Simulation summary

Compound  Case  Theory  Remark  Result
SiO2/Si0.75Ge0.25(001) stack with the Si0.75Ge0.25 coherently strained to silicon  interstitial H (charge 0; spin moment 1 μB; 0.9 Å into the amorphous SiO2 from the interface; nearest its centre are H at 0.0 Å, Si at 1.5 Å and O at 2.4 Å) in a stack  PBEsol on HSE06 geometries  atoms' shifts narrowly missed their lab check; one small model of the interface; the alloy is an ordered stand-in  initial-state Si 2p XPS shift produced by the defect at a single atomic site 1.5 Å from its center -0.09 eV; initial-state contribution to the defect-induced O 1s binding-energy shift ΔE_B, averaged over 2 atoms at a distance of 2.4 Å from the defect center 0.00 eV; initial-state contribution to the defect-induced O 1s binding-energy shift ΔE_B, averaged over 3 atoms at a distance of 2.6 Å from the defect center -0.01 eV; initial-state Si 2p XPS shift produced by the defect at a single atomic site 2.6 Å from its center 0.06 eV; initial-state Si 2p XPS shift produced by the defect at a single atomic site 2.7 Å from its center 0.01 eV; defect-induced O 1s core-level binding energy shift (initial-state approximation, single atom at 2.7 Å from the defect centre, lower-valued of 2 groups there) 0.00 eV
hydroxylated α-Al2O3(0001), with 15.3 bridging OH per nm²  recoil ejection of Al from the surface, kick along the outward normal to the Al atom, which has 6 Al-O bonds to the surface and lies 1.76 Å below the highest atom, 1.37 nm² cell at 0 K, one trajectory after a recoil of 8.111 eV, the departing fragment being the kicked atoms with any ligands that hung on them, less any that have broken away  r2SCAN molecular dynamics  may be off, as the trajectory didn't conserve energy well  normal kinetic energy of the departing fragment at 7.47 fs 5.51 eV; normal kinetic energy of the departing fragment at 17.02 fs 2.64 eV; normal kinetic energy of the departing fragment at 30.7 fs 1.20 eV; normal kinetic energy of the departing fragment at 54.94 fs 0.41 eV; normal kinetic energy of the departing fragment at 96.93 fs 0.20 eV; normal kinetic energy of the departing fragment at 127.67 fs 1.09 eV
AgInP2Se6 monolayer, CuInP2S6 structure type  P down, relaxed from a polar starting geometry  DFT (LDA)  the same calculation in r2SCAN+rVV10 missed its lab check  vertical position of the mobile cation relative to the layer centre (positive up) 0.235 Å
amorphous In-Ga oxide (In:Ga = 1:1)  H atom (neighbours Ga at 1.58 Å (which has 3 O), In at 2.22 Å (5 O); nearest O at 2.78 and 2.81 Å) at an O vacancy holding two H (charge +2; as one H on metal and a hydroxyl; the missing O was bonded to 2 In and 1 Ga; nearest metals Ga at 1.8 Å, In at 2.3 Å, In at 2.9 Å, In at 3.7 Å and Ga at 3.7 Å)  DFT (r2SCAN)  such values missed their lab check, which had only other elements; a learned potential made the glass  quadrupolar coupling C_Q(²H) 0.075 MHz; EFG asymmetry parameter η 0.15